Simulation summary

Task: estimate the r2SCAN result for the lutetium copper oxide LuCuO₂ (P6₃/mmc).
Answer: a-axis length 3.427 Å, length of lattice vector c 11.38 Å, calculated density 7.762 g/cm^3, mean NN distance 1.919 Å, shortest Lu–neighbor distance in the first coordination shell 2.231 Å and maximum distance from Lu to its first-shell neighbors 2.231 Å